Compound & Symmetry & System & Method & Remark & N(E) within ~0.4 eV of E$_F$ [states/eV per atom] \\
\hline
hexagonal TiGa$_6$ & P6$_3$/mmc, no. 194 & neutral Ti$_{\mathrm{Ga}}$ center (site 1 of 2), calculated in a cell of 28 atoms & HSE06 & doubtful: the average over energy may be far from the value at the Fermi level itself, and can even change the other way & 0.305 \\
monoclinic Ca$_3$Pt$_7$Zn$_2$ & C2/m, no. 12 & - & rev-vdW-DF2 & - & 0.511 \\
monoclinic Au$_4$Ag$_7$Sb & C2/m, no. 12 & neutral N$_{\mathrm{i}}$ center, calculated in a cell of 36 atoms & HSE06 & - & 0.217 \\
tetragonal CaPd$_2$Ag$_4$ & I4/mmm, no. 139 & neutral Ag$_{\mathrm{i}}$ center, calculated in a cell of 28 atoms & r2SCAN+SOC & - & 0.328 \\
orthorhombic Hf$_3$Pd$_4$Si$_4$ & Immm, no. 71 & - & HSE06 & - & 0.225 \\
Sc2Zn3Al & P63/mmc & - & HSE06 & - & 0.563 \\
orthorhombic Cu$_3$ZnAl$_2$ & Imma, no. 74 & neutral Al$_{\mathrm{Zn}}$ center, calculated in a cell of 24 atoms & PBEsol & - & 0.211 \\
monoclinic Sc$_3$Au$_2$AlZn$_3$ & Cm, no. 8 & - & optB86b-vdW & - & 0.631 \\